DFT results

| Compound | Case | Functional | Remark | Isotropic ¹⁷O hyperfine coupling [MHz] | Principal ¹⁷O hyperfine value (smallest in size) [MHz] | Principal ¹⁷O hyperfine value (middle in size) [MHz] | Principal ¹⁷O hyperfine value (largest in size) [MHz] |
|---|---|---|---|---|---|---|---|
| amorphous InGaZnO4 quenched at 270 K/ps | O atom (neighbours Zn at 1.95 Å (which has 4 O), In at 2.10 Å (5 O), In at 2.20 Å (6 O); H at 2.30 Å; 2.3 Å from the defect) at interstitial H (charge 0; as H on metal; nearest metals Zn at 1.8 Å, Zn at 2.0 Å, In at 2.3 Å, Ga at 2.7 Å and Ga at 3.1 Å) | r2SCAN | a learned potential made the glass; this form is never the stable one in HSE06 | -41.0 | -6.0 | -7.0 | -110 |